CCH2CH2CH(O)CHC adsorbed on W(110); rev-vdW-DF2 (remark: this method missed its lab check); formation energy relative to CH4(g), H2O(g) and H2(g) 2.98 eV